Computed values

Q: What does GFN1-xTB (tight binding) give for MoV$_3$C$_4$ (space group Pmm2)?
A: The lowest ω$_{opt}$(Γ) (< 0 if imaginary) is 78.52 cm⁻¹.

Q: What does DFT (r2SCAN) give for CuNi4AlP (space group P4/mmm) (on the lattice of PdNi4AlP)?
A: The ab-plane electron-phonon resistivity at 300 K is 11.78 μΩ-cm, the 300 K lattice-scattering resistivity along c is 6.641 μΩ-cm, the λ is 0.198 and the electron MFP at 300 K is 13.96 nm.

Task: estimate the MACE-MPA-0+D3(BJ) (machine-learned potential) result for AlClIBr (space group P1).
Answer: K$_0$ 18 GPa

Q: What does hybrid DFT (HSE06) give for W$_4$CuGa (space group I422)?
A: The lowest ω$_{opt}$(Γ) (< 0 if imaginary) is 62.36 cm⁻¹.

Task: estimate the SevenNet-l3i5 (machine-learned potential) result for ScZrZn (space group P4/nmm).
Answer: VRH shear modulus G 28.86 GPa, Young's modulus (Voigt–Reuss–Hill average) 77.64 GPa, c$_{11}$ 112.3 GPa, c$_{12}$ 61.51 GPa, c$_{13}$ 75.73 GPa and c$_{33}$ 101.9 GPa

Q: What does DFT (LDA) give for Sr$_2$IrH$_5$ (space group I4mm) (uniaxial [001] strain of +2.4%) (remark: without LO-TO splitting)?
A: The highest-frequency Γ mode without LO–TO splitting is 1976 cm⁻¹.

Task: estimate the DFT (LDA) result for SrPb$_2$O$_2$F$_2$ (space group C2/m) (remark: doubtful: it includes the strain energy of another functional's geometry).
Answer: E$_{form}$ -2.43 eV atom⁻¹

Task: estimate the rSCAN result for TaRuNiAl (space group P4mm).
Answer: density of electronic states g(E) within roughly 0.2 eV on either side of the Fermi level 0.808 states/eV per atom and average electron speed at the Fermi level 3.527 10⁵ m/s

Q: What does DFT (PBEsol) give for YRhTe (space group F$\bar{4}$3m)?
A: The E$_{form}$ is -1.13 eV atom⁻¹.

Task: estimate the hybrid DFT (HSE06) result for CuIr$_2$ (space group P$\bar{3}$m1).
Answer: lowest ω$_{opt}$(Γ) (< 0 if imaginary) 113.0 cm⁻¹

Q: What does AM05 give for Ga$_5$Si (space group P$\bar{6}$2m)?
A: The cell volume per atom is 17.1 A^3/atom.

Task: estimate the MACE-MPA-0 (machine-learned potential) result for In$_5$N$_4$Sb (space group R3m).
Answer: lowest ω$_{opt}$(Γ) (< 0 if imaginary) 25.22 cm⁻¹

Task: estimate the DFT (LDA) result for InGa$_3$PBi$_3$ (space group Amm2) (remark: doubtful: it includes the strain energy of another functional's geometry).
Answer: E$_{form}$ 0.07 eV atom⁻¹

Q: What does DFT (r2SCAN) give for Cu$_2$CdSnTe$_4$ (space group I$\bar{4}$2m) (uniaxial [100] strain of +2.25%)?
A: The lattice parameter c is 12.27 Å, the mass per unit volume is 5.928 g/cm3, the average nearest-neighbour interatomic distance is 2.650 Å, the distance from copper to the closest atom in its first coordination shell is 2.591 Å, the largest Cu–ligand distance in the first coordination shell is 2.593 Å and the mean transverse normal strain is -0.826 %.
As measured, unstrained Cu2CdSnTe4 (stannite, I-42m) has a = 6.198, c = 12.256 Å (300 K). As measured, unstrained Cu2CdSnTe4 (tetragonal, I-42m) has a density of 6.1318 g/cm³ (calculated from lattice parameters, X-ray diffraction).

Q: What does DFT (LDA) give for SrPt$_3$P (space group P4mm)?
A: The cell volume per atom is 17.6 A^3/atom.

Task: estimate the WC result for Mg$_4$HgO$_5$ (space group I4/m).
Answer: effective mass of electrons 0.28 m0